Calculated properties

## NaCo₃H₂As₃O₁₂ in C2/c, No. 15
r2SCAN+U results
hole mass 3° off [10−1]: 10 m_0
b-axis hole mass mh,b: 20 m_0
hole eff. mass (26° from ab-plane normal): 41 m_0

## Cs₂AsBr₅ in I4mm, No. 107
r2SCAN+rVV10 results
valence-band hole effective mass within the ab plane: 1.4 m_0

## Tl₂K₂P₂S₆ in C2/m, No. 12
r2SCAN+rVV10 results
b-axis hole mass mh,b: 0.88 m_0
effective hole mass along a direction 3° from the a axis: 1.0 m_0
hole eff. mass (3° from ab-plane normal): 3.2 m_0

## P₄O₆S in P2₁/c, No. 14
r2SCAN+rVV10 results
hole mass 20° off [10−1]: 0.63 m_0
effective hole mass along a direction 20° from the a axis: 1.3 m_0
b-axis hole mass mh,b: 7.8 m_0

## HgCs₂Sb₄S₈ in P-1, No. 2
r2SCAN+rVV10 results
mh* (5° from a*): 0.83 m_0
hole mass 9° off [011]: 5.0 m_0
hole mass 2° off [01−1]: 19 m_0

## SrCdO₂H₂Cl₂ in P3m1, No. 156
r2SCAN+rVV10 results
valence-band hole effective mass within the ab plane: 3.0 m_0
hole eff. mass (c direction): 15 m_0

## BaSbSe₂F in P-1, No. 2
r2SCAN+rVV10 results
hole mass 9° off [1−10]: 1.9 m_0
hole mass 8° off [110]: 2.6 m_0
hole effective mass mh* normal to the (001) plane: 19 m_0

## PuRb₂Se₃ in C2/m, No. 12
r2SCAN+rVV10 results
b-axis hole mass mh,b: 3.6 m_0
effective hole mass along a direction 4° from the a axis: 5.5 m_0
hole eff. mass (4° from ab-plane normal): 12 m_0

## Al₂Ca₃N₄ in C2/m, No. 12
r²SCAN results
b-axis hole mass mh,b: 0.49 m_0
effective hole mass along a direction 5° from the a axis: 3.5 m_0
hole eff. mass (5° from ab-plane normal): 36 m_0

## MnCd₂Rb₃Br₉ in P-3m1, No. 164
r2SCAN+U+rVV10 results
valence-band hole effective mass within the ab plane: 0.64 m_0
hole eff. mass (c direction): 0.70 m_0

## C₁₂H₁₀Cl₂N₂S₂ in P2₁/c, No. 14
r2SCAN+rVV10 results
b-axis hole mass mh,b: 2.2 m_0
mh* (9° from a*): 11 m_0
hole mass 9° off the c-axis: 44 m_0

## Cs3U2SCl10 in I4/mmm
r2SCAN+U results
hole eff. mass (c direction): 8.6 m_0

## Na3CeCl7 in Cm
r2SCAN+rVV10 results
hole mass 11° off [101]: 2.3 m_0
b-axis hole mass mh,b: 2.7 m_0
hole mass 2° off [10−1]: 25 m_0

## C₄H₈N₂O₃ in P2₁/c, No. 14
r2SCAN+rVV10 results
b-axis hole mass mh,b: 12 m_0
hole eff. mass (4° from ab-plane normal): 14 m_0
effective hole mass along a direction 4° from the a axis: 34 m_0

## MnZrO3 in R-3
r2SCAN+U results
valence-band hole effective mass within the ab plane: 10 m_0
hole eff. mass (c direction): 3.0 m_0

## PuAcO₅ in Immm, No. 71
r²SCAN results
hole eff. mass (c direction): 0.87 m_0
hole mass along the a-axis: 4.1 m_0
b-axis hole mass mh,b: 8.7 m_0